unsupported (211) nanosheet comprising 5 cationic layers of antipolar Pbca-Hf0.5Zr0.5O2, indexed on a 10.0 × 5.2 × 5.1 Å cell, Hf and Zr in alternate planes, at -1.5% biaxial strain, bare | one-shot HSE06 on r2SCAN+rVV10 orbitals and geometries (remark: not checked against measurements; the k-mesh can miss a band edge) | ionisation energy (face with the higher vacuum level): 7.93 eV | ionisation energy (face with the lower vacuum level): 7.87 eV | electron affinity (face with the higher vacuum level): 2.64 eV | electron affinity (face with the lower vacuum level): 2.58 eV | calculated band gap (counting any surface states): 5.3 eV
unsupported 8-cation-layer (011) slab cleaved from ferroelectric o-HfO2 (Pca21), polar axis c, bare | one-shot HSE06 on r2SCAN+rVV10 orbitals and geometries (remark: this method missed its lab check; it may have no barrier to the lower form; only metastable; the k-mesh can miss a band edge) | ionisation energy (from the bulk band edge, polarization's positive face): 6.08 eV | ionisation energy (from the bulk band edge, polarization's negative face): 8.13 eV